With r2SCAN, we obtain for ScNbGe (I4/mmm) a Sc 3d partial density of states at the Fermi level per eV per Sc atom of 0.84, a Nb 4d partial density of states at the Fermi level per eV per Nb atom of 0.88, a Ge 4s partial density of states at the Fermi level per eV per Ge atom of 0.010 and a Ge 4p partial density of states at the Fermi level per eV per Ge atom of 0.27.